DFT results

Q: What does WC give for trigonal ordered In0.5Al0.5N (P3m1)?
A: The calculated smallest direct gap is 0.991 eV.
Experimentally, In0.5Al0.5N (alloy, wurtzite, P63mc) has an optical gap of 2.56 eV (film, sputtered on sapphire, degenerate n-type 10^20-10^21 cm-3, Burstein-Moss shifted).

Task: estimate the revTPSS result for TaWMoP3 (Amm2).
Answer: density of states within about 0.2 eV of the Fermi level 0.432 states/eV per atom